Formula  Space group  System  experimental value  Method  Remark  Calculated energy gap [eV]
Sc3Zr  P4/mmm, No. 123  -  -  WC  -  0.00
CdF6GaIn  P312, No. 149  -  -  PBEsol  -  2.46
cubic perovskite O3SiSr  -  [110] axis strained uniaxially by -2.4%  -  GLLB-SC  -  6.14
rocksalt GeTe  -  -  GeTe (amorphous): optical gap = 0.5 eV (300 K, photon energy where absorption coefficient is 100 cm-1, optical absorption)  HISS  -  0.78
NbRhSn half-Heusler  -  -  -  QSGW  -  1.26
Al3AsGaSb3  Pmm2, No. 25  biaxially strained by +1.5% in the (100) plane  -  PBE0-1/3  -  2.26
spinel GeN4Si2  -  at p = 7.5 GPa  -  HSE06  -  4.93
CuGeNb2  P4/mmm, No. 123  -  -  LDA  -  0.00
AlTi2Zr3  P4/mmm, No. 123  -  -  HSE06  -  0.00
Cd2GeSiAs4  I-4  at 1.5 GPa  -  HSE06  -  1.07
AlCMoTa  P-6m2, No. 187  -  -  HSE06  -  0.00
Cd2S4Se3Zn5  R3m, No. 160  -  -  B3LYP  -  1.98
CuFePd2  P4/mmm, No. 123  [001] axis strained uniaxially by +1.5%  -  HISS  doubtful: it relaxed to a cell whose proportions differ from the given one's by over 8%  0.00
Ga5N4P  Imm2, No. 44  -  -  HSE06  -  0.63
BaMgOPo  P63mc, No. 186  biaxially strained by +2% in the (0001) plane  -  r2SCAN  -  2.44
Ba2Br2CN2  C2/m, No. 12  -  -  DD-RSH-CAM+SOC  -  6.40